Relaxed structures from a DFT study of F2 adsorbed on bare Al(111)

They can include metastable forms and reference structures, such as a clean host or a free molecule. Learned potentials proposed many of the starting structures, and made any amorphous part.

A slab (Al64F2), relaxed in r2SCAN+rVV10 with the first 32 atoms held:
66
Lattice="11.281 0 0 -5.6405 9.7697 0 0 0 24" pbc="T T F"
Al 0 1.628 5
Al 2.82 1.628 5
Al 5.641 1.628 5
Al 8.461 1.628 5
Al -1.41 4.071 5
Al 1.41 4.071 5
Al 4.23 4.071 5
Al 7.051 4.071 5
Al -2.82 6.513 5
Al 0 6.513 5
Al 2.82 6.513 5
Al 5.641 6.513 5
Al -4.23 8.956 5
Al -1.41 8.956 5
Al 1.41 8.956 5
Al 4.23 8.956 5
Al 1.41 0.814 7.303
Al 4.23 0.814 7.303
Al 7.051 0.814 7.303
Al 9.871 0.814 7.303
Al 0 3.257 7.303
Al 2.82 3.257 7.303
Al 5.641 3.257 7.303
Al 8.461 3.257 7.303
Al -1.41 5.699 7.303
Al 1.41 5.699 7.303
Al 4.23 5.699 7.303
Al 7.051 5.699 7.303
Al -2.82 8.141 7.303
Al 0 8.141 7.303
Al 2.82 8.141 7.303
Al 5.641 8.141 7.303
Al 2.771 0.034 9.564
Al 5.634 0.002 9.607
Al 11.263 0.001 9.615
Al 9.863 2.42 9.573
Al 1.391 2.468 9.618
Al 4.211 2.46 9.625
Al 7.042 2.452 9.622
Al -2.812 4.922 9.628
Al -0.001 4.914 9.616
Al 2.821 4.885 9.61
Al 5.645 4.896 9.627
Al -4.223 7.337 9.627
Al 4.239 7.327 9.601
Al 2.815 9.755 9.604
Al -1.391 7.322 9.737
Al 1.392 7.327 9.694
Al -1.413 3.928 11.812
Al -1.579 9.159 11.787
Al -0.021 1.596 11.925
Al 8.44 1.574 11.933
Al 5.631 1.651 11.944
Al 7.074 4.084 11.95
Al 2.902 6.473 11.878
Al 4.212 8.92 11.938
Al 2.742 1.737 11.951
Al 1.364 4.135 11.963
Al 4.243 4.072 11.956
Al 5.678 6.518 11.98
Al -2.833 6.567 12.038
Al -4.286 8.971 11.97
Al 1.419 8.983 11.983
Al 0.011 6.518 12.201
F -1.48 6.43 13.346
F 0.628 7.921 13.304

A slab (Al64F2), relaxed in r2SCAN+rVV10 with the first 32 atoms held:
66
Lattice="11.281 0 0 -5.6405 9.7697 0 0 0 24" pbc="T T F"
Al 0 1.628 5
Al 2.82 1.628 5
Al 5.641 1.628 5
Al 8.461 1.628 5
Al -1.41 4.071 5
Al 1.41 4.071 5
Al 4.23 4.071 5
Al 7.051 4.071 5
Al -2.82 6.513 5
Al 0 6.513 5
Al 2.82 6.513 5
Al 5.641 6.513 5
Al -4.23 8.956 5
Al -1.41 8.956 5
Al 1.41 8.956 5
Al 4.23 8.956 5
Al 1.41 0.814 7.303
Al 4.23 0.814 7.303
Al 7.051 0.814 7.303
Al 9.871 0.814 7.303
Al 0 3.257 7.303
Al 2.82 3.257 7.303
Al 5.641 3.257 7.303
Al 8.461 3.257 7.303
Al -1.41 5.699 7.303
Al 1.41 5.699 7.303
Al 4.23 5.699 7.303
Al 7.051 5.699 7.303
Al -2.82 8.141 7.303
Al 0 8.141 7.303
Al 2.82 8.141 7.303
Al 5.641 8.141 7.303
Al 2.8 0.026 9.602
Al 5.626 0.021 9.609
Al 9.867 2.413 9.569
Al 1.398 2.467 9.611
Al 4.205 2.48 9.616
Al 7.044 2.465 9.616
Al -2.815 4.92 9.635
Al -0.017 4.921 9.609
Al 2.812 4.902 9.623
Al 5.634 4.913 9.627
Al -4.226 7.34 9.609
Al 1.381 7.314 9.616
Al 4.226 7.334 9.609
Al -5.637 9.768 9.605
Al 2.806 9.758 9.606
Al -1.403 7.326 9.684
Al -1.423 3.896 11.817
Al 0.012 1.578 11.916
Al 8.425 1.562 11.925
Al 2.784 1.695 11.933
Al 5.625 1.683 11.935
Al 4.224 4.114 11.941
Al 7.06 4.091 11.939
Al 1.325 4.176 11.941
Al 2.829 6.537 11.918
Al 1.353 8.928 11.924
Al 4.235 8.936 11.917
Al -4.211 8.973 11.941
Al -1.413 9.063 11.881
Al 5.658 6.524 11.956
Al -2.815 6.554 11.994
Al 0.198 6.648 13.046
F -1.609 6.35 13.381
F 0.655 6.686 14.647

A slab (Al64F2), relaxed in rev-vdW-DF2 with the first 32 atoms held:
66
Lattice="11.4311 0 0 -5.7155 9.8996 0 0 0 24.3192" pbc="T T F"
Al 0 1.65 5.066
Al 2.857 1.65 5.066
Al 5.716 1.65 5.066
Al 8.573 1.65 5.066
Al -1.429 4.125 5.066
Al 1.429 4.125 5.066
Al 4.286 4.125 5.066
Al 7.145 4.125 5.066
Al -2.857 6.6 5.066
Al 0 6.6 5.066
Al 2.857 6.6 5.066
Al 5.716 6.6 5.066
Al -4.286 9.075 5.066
Al -1.429 9.075 5.066
Al 1.429 9.075 5.066
Al 4.286 9.075 5.066
Al 1.429 0.825 7.4
Al 4.286 0.825 7.4
Al 7.145 0.825 7.4
Al 10.002 0.825 7.4
Al 0 3.3 7.4
Al 2.858 3.3 7.4
Al 5.716 3.3 7.4
Al 8.573 3.3 7.4
Al -1.429 5.775 7.4
Al 1.429 5.775 7.4
Al 4.286 5.775 7.4
Al 7.145 5.775 7.4
Al -2.857 8.249 7.4
Al 0 8.249 7.4
Al 2.858 8.249 7.4
Al 5.716 8.249 7.4
Al 2.858 0.006 9.733
Al -1.423 2.47 9.737
Al 1.432 2.47 9.742
Al 4.283 2.471 9.736
Al 7.151 2.477 9.731
Al 0.015 4.945 9.734
Al 5.708 4.948 9.727
Al 2.855 4.952 9.735
Al -4.26 7.414 9.746
Al -1.454 7.407 9.747
Al 4.295 7.424 9.728
Al 5.713 9.898 9.735
Al -2.851 4.984 9.752
Al 1.432 7.454 9.752
Al 0.032 9.877 9.756
Al 2.839 9.875 9.757
Al 0.005 6.591 12.05
Al -1.423 9.06 12.049
Al 0.021 1.639 12.103
Al 2.869 1.646 12.1
Al 5.734 1.644 12.073
Al 8.585 1.643 12.068
Al -1.411 4.117 12.078
Al 1.452 4.111 12.095
Al 4.298 4.115 12.094
Al 7.151 4.125 12.057
Al 2.877 6.593 12.073
Al 5.738 6.582 12.054
Al -4.266 9.064 12.069
Al 4.301 9.062 12.073
Al -2.84 6.586 12.597
Al 1.445 9.062 12.583
F -2.857 6.574 14.29
F 1.451 9.073 14.276

A slab (Al64F2), relaxed in vdW-DF2 with the first 32 atoms held:
66
Lattice="11.5698 0 0 -5.7849 10.0198 0 0 0 24.6144" pbc="T T F"
Al 0 1.67 5.128
Al 2.892 1.67 5.128
Al 5.785 1.67 5.128
Al 8.678 1.67 5.128
Al -1.446 4.175 5.128
Al 1.446 4.175 5.128
Al 4.338 4.175 5.128
Al 7.231 4.175 5.128
Al -2.892 6.68 5.128
Al 0 6.68 5.128
Al 2.892 6.68 5.128
Al 5.785 6.68 5.128
Al -4.338 9.185 5.128
Al -1.446 9.185 5.128
Al 1.446 9.185 5.128
Al 4.338 9.185 5.128
Al 1.446 0.835 7.49
Al 4.338 0.835 7.49
Al 7.231 0.835 7.49
Al 10.124 0.835 7.49
Al 0 3.34 7.49
Al 2.892 3.34 7.49
Al 5.785 3.34 7.49
Al 8.678 3.34 7.49
Al -1.446 5.845 7.49
Al 1.446 5.845 7.49
Al 4.338 5.845 7.49
Al 7.231 5.845 7.49
Al -2.892 8.349 7.49
Al 0 8.349 7.49
Al 2.892 8.349 7.49
Al 5.785 8.349 7.49
Al 1.461 7.532 9.849
Al -1.424 2.495 9.858
Al 1.466 2.492 9.863
Al 4.348 2.49 9.87
Al 7.25 2.492 9.873
Al -2.879 5.035 9.857
Al 0.022 5.004 9.869
Al 2.907 5.004 9.86
Al 5.796 5.006 9.875
Al -4.311 7.5 9.852
Al -1.455 7.496 9.872
Al 4.355 7.509 9.864
Al -5.774 10.003 9.854
Al -2.877 10.012 9.875
Al 0.033 9.991 9.86
Al 2.886 9.991 9.851
Al 8.702 1.611 12.236
Al 1.498 4.148 12.248
Al 0.033 6.695 12.245
Al 5.871 6.652 12.246
Al 4.35 9.161 12.241
Al 0.045 1.641 12.258
Al 2.933 1.639 12.273
Al 5.841 1.6 12.264
Al 4.387 4.144 12.279
Al -1.419 4.189 12.257
Al 7.291 4.181 12.251
Al 2.921 6.685 12.252
Al -4.271 9.119 12.258
Al -1.394 9.124 12.258
Al -2.854 6.64 13.145
Al 1.5 9.145 13.127
F -2.823 6.628 14.842
F 1.526 9.161 14.824

A slab (Al64F2), relaxed in RPBE with the first 32 atoms held:
66
Lattice="11.4942 0 0 -5.7471 9.9543 0 0 0 24.4536" pbc="T T F"
Al 0 1.659 5.095
Al 2.873 1.659 5.095
Al 5.748 1.659 5.095
Al 8.621 1.659 5.095
Al -1.437 4.148 5.095
Al 1.437 4.148 5.095
Al 4.31 4.148 5.095
Al 7.184 4.148 5.095
Al -2.873 6.636 5.095
Al 0 6.636 5.095
Al 2.873 6.636 5.095
Al 5.748 6.636 5.095
Al -4.31 9.125 5.095
Al -1.437 9.125 5.095
Al 1.437 9.125 5.095
Al 4.31 9.125 5.095
Al 1.437 0.829 7.441
Al 4.31 0.829 7.441
Al 7.184 0.829 7.441
Al 10.058 0.829 7.441
Al 0 3.319 7.441
Al 2.873 3.319 7.441
Al 5.748 3.319 7.441
Al 8.621 3.319 7.441
Al -1.437 5.807 7.441
Al 1.437 5.807 7.441
Al 4.31 5.807 7.441
Al 7.184 5.807 7.441
Al -2.873 8.295 7.441
Al 0 8.295 7.441
Al 2.873 8.295 7.441
Al 5.748 8.295 7.441
Al 2.873 0.006 9.779
Al 11.489 -0.001 9.78
Al -1.435 2.486 9.784
Al 1.437 2.485 9.786
Al 4.306 2.485 9.782
Al 7.188 2.492 9.78
Al -2.87 5.012 9.806
Al 0.011 4.976 9.781
Al 2.868 4.982 9.78
Al 5.738 4.977 9.774
Al -1.464 7.45 9.8
Al -4.284 7.455 9.798
Al 1.436 7.497 9.803
Al 4.316 7.466 9.774
Al 0.03 9.933 9.81
Al 2.851 9.933 9.808
Al 0.014 1.652 12.147
Al 2.879 1.659 12.145
Al 5.758 1.659 12.127
Al 8.627 1.658 12.121
Al -1.425 4.141 12.131
Al 1.453 4.137 12.138
Al 4.314 4.141 12.14
Al 7.182 4.149 12.113
Al 0 6.63 12.105
Al 2.887 6.631 12.12
Al 5.76 6.622 12.104
Al -4.297 9.122 12.118
Al -1.438 9.117 12.105
Al 4.32 9.117 12.119
Al -2.865 6.626 12.666
Al 1.448 9.117 12.657
F -2.882 6.618 14.373
F 1.459 9.124 14.364
